First-principles data

In$_{2}$GeS$_{4}$ (Pnma, #62) was studied in r2SCAN+SOC (remark: The undoped crystal's own electrons and holes change the coefficient by 10 μV/K or more up to 10¹⁸ per cm³ at 900 K, and the second set's often at heavier doping and lower temperature too. Those values hang on the gap, and on giving electrons and holes the same relaxation time. r2SCAN usually makes a gap too narrow. HSE06 gives these bands a gap of 1.30 eV), where its S (undoped, 600 K) equals -446 uV/K and its S (undoped, 900 K) equals -318 uV/K.
Valence-band holes in Sn$_{2}$Ca$_{3}$O$_{7}$ (Cmc2$_{1}$, #36) was studied in r2SCAN+SOC (remark: The holes are so heavy that they may hop rather than move in bands, which the calculation assumes), where its Seebeck coefficient at 600 K and a carrier concentration of 1e+18 cm⁻³ equals 856 uV/K, its Seebeck coefficient at 600 K and a carrier concentration of 1e+19 cm⁻³ equals 657 uV/K, its Seebeck coefficient at 600 K and a carrier concentration of 1e+20 cm⁻³ equals 459 uV/K and its Seebeck coefficient at 600 K and a carrier concentration of 1e+21 cm⁻³ equals 262 uV/K.
CdSbS$_{2}$Cl (Pnma, #62) (at 300 K) was studied in r2SCAN, where its size of cubic forces relative to harmonic forces in per cent for classical thermal motion equals 19, its percent of heat-carrying phonon scattering due to four-phonon processes equals 17 and its tunnelling contribution as a percentage of thermal conductivity equals 31.
Within HSE06+SOC, LaAg2BiO2Se2 (P4mm) is found to have a S (undoped, 600 K) of -477 uV/K and a S (undoped, 900 K) of -341 uV/K.
Within r2SCAN, Mn2Ge (P63/mmc) is found to have an a-axis CTE at room temperature of 14.7 10⁻⁶/K, a thermal expansion coefficient along the b axis at room temperature of 14.7 10⁻⁶/K and an axial thermal expansivity α$_{c}$ at room temperature of 24.0 10⁻⁶/K.
Valence-band holes in AuSrBaP (F-43m, #216) was studied in r2SCAN+SOC (remark: The undoped crystal's own electrons and holes change the coefficient by 10 μV/K or more up to 10¹⁹ per cm³ at 900 K, and the second set's often at heavier doping and lower temperature too. Those values hang on the gap, and on giving electrons and holes the same relaxation time. r2SCAN usually makes a gap too narrow. HSE06 gives these bands a gap of 0.91 eV), where its Seebeck coefficient at 600 K and a carrier concentration of 1e+18 cm⁻³ equals 657 uV/K, its Seebeck coefficient at 600 K and a carrier concentration of 1e+19 cm⁻³ equals 467 uV/K, its Seebeck coefficient at 600 K and a carrier concentration of 1e+20 cm⁻³ equals 278 uV/K and its Seebeck coefficient at 600 K and a carrier concentration of 1e+21 cm⁻³ equals 129 uV/K.
Mn3O4 (I41/amd) (at 600 K) was studied in r2SCAN+U, where its size of cubic forces relative to harmonic forces in per cent for classical thermal motion equals 24, its percent of heat-carrying phonon scattering due to four-phonon processes equals 10 and its tunnelling contribution as a percentage of thermal conductivity equals 11.
Electrons in TlSmSe2 (R-3m) was studied in r2SCAN+SOC, where its Seebeck coefficient at 600 K and a carrier concentration of 1e+18 cm⁻³ equals -708 uV/K, its Seebeck coefficient at 600 K and a carrier concentration of 1e+19 cm⁻³ equals -509 uV/K, its Seebeck coefficient at 600 K and a carrier concentration of 1e+20 cm⁻³ equals -312 uV/K and its Seebeck coefficient at 600 K and a carrier concentration of 1e+21 cm⁻³ equals -124 uV/K.